Compound; Case; Functional; Remark; Result
bare InP(110); "etch step (*F)(*P)(*PF)2InF2 → the surface without it + InF3(g) (InF3 leaving; once the site has reacted with 3 F2), 1.47 nm² cell"; ωB97M-V//r²SCAN+rVV10; "not checked against measurements; it's only for a move to another site; other bonds change too"; ΔE_rxn before desorption of the products 0.41 eV
reaction Al(CH3)3* → Al(CH3)2* + CH3* on Al-terminated θ-CuAl2(001) precovered with 2.2 Me-amd per nm²; 1.83 nm² cell, Me-amd: N,N'-dimethylacetamidinate; optB88-vdW//rev-vdW-DF2; "this method puts whole depositions too far uphill; the layer has a lower arrangement that the search missed"; Δ_rE for separately adsorbed species -0.31 eV
CHC(O)CHCO(ads) → CC(O)CHCO(ads) + H(ads) on the Rh(100) surface; -; optB88-vdW//rev-vdW-DF2; not checked against measurements; Δ_rE for separately adsorbed species 0.10 eV
the reaction SiH2I2* → SiH2I* + I* on Si-terminated PtSi(011) (axes b < a < c) precovered with 4.4 PF3 per nm²; 1.58 nm² cell; RPBE//rev-vdW-DF2; "not checked against measurements; the layer rearranges into a lower form than its reference; an adsorbed state may be short-lived; the surface itself rearranges; the layer rearranges into a higher form than its reference, and a lower one may exist; the layer has a lower arrangement that the search missed; the search may have missed a lower arrangement of the layer"; Δ_rE for separately adsorbed species 0.36 eV
dissociation of adsorbed SiH2Cl2 into adsorbed SiH2Cl and Cl on the Co/Si-terminated CoSi2(110) surface; -; r²SCAN+rVV10//rev-vdW-DF2; not checked against measurements; Δ_rE for separately adsorbed species -1.22 eV
the reaction CH2CH* → C2H2* + H* on Al/Rh-terminated RhAl(110) precovered with 15.8 Al per nm²; 1.01 nm² cell; r²SCAN+rVV10//rev-vdW-DF2; "not checked against measurements; the surface itself rearranges"; Δ_rE for separately adsorbed species 0.29 eV
β-Si3N4(10-10) (NH2: 4.5 nm⁻², NH: 4.5 nm⁻²); "etch step (*N)2SiF2 + H2O(g) → (*N)SiF2(OH) + *NH (H2O breaking the Si-N back bond; once the site has reacted with 1 HF), 1.32 nm² slab model"; HSE06-D3(BJ)//r²SCAN+rVV10; "not checked against measurements; other bonds change too"; reaction energy ΔE at the best site identified (product minus isolated reactants) -0.79 eV
Si4O5N2 (amorphous); reaction Si-N + HCl → Si-Cl + H-N of one molecule with one Si-N bond, one typical 1.73 Å Si–N bond, bonded neighbours: 2 O and 2 N for the target Si, 3 Si for the outgoing N, whose back-bonds lie at 107° and 129° to the bond; rev-vdW-DF2 on r²SCAN+rVV10 geometries; "the same calculation in r2SCAN+rVV10 missed its lab check on reaction energies; a learned potential made the glass; the attacked bond doesn't fully break"; product-state energy with the free molecule plus empty glass as the zero of energy (negative = more stable) 1.22 eV